Simulation summary

* titanium disilicide [Fddd], gallium atoms randomly occupying silicon lattice sites, 11.9 defects per 100 lattice sites, i.e. 18% of the Si sublattice: GGA-PBEsol minimum Ga–Ga nearest-neighbor distance 2.59 Å, shortest Ga–Ti distance 2.54 Å, shortest Ga–Si distance 2.53 Å, minimum Ti–Ti nearest-neighbor distance 3.05 Å, shortest Ti–Si distance 2.49 Å, minimum Si–Si nearest-neighbor distance 2.48 Å
* Cu [Fm-3m], randomly placed Ga atoms on Cu sites, 2.9 per 100 lattice sites: GGA-PBEsol minimum Ga–Ga nearest-neighbor distance 2.69 Å, shortest Ga–Cu distance 2.47 Å, minimum Cu–Cu nearest-neighbor distance 2.48 Å